Task: estimate the optB88-vdW result for Mg<sub>Na</sub> in double perovskite NaLa<sub>2</sub>RuO<sub>6</sub> (1 out of 4) (remark: not the ground state; doubtful: it includes the strain energy of another functional's geometry).
Answer: substitution energy -2.28 eV

Q: What does LDA give for a neutral Ge vacancy (site 1 of 4) in GeSiC in P1 (48-atom cell)?
A: The density of states within about 0.4 eV of the Fermi level is 0.141 states/eV per atom.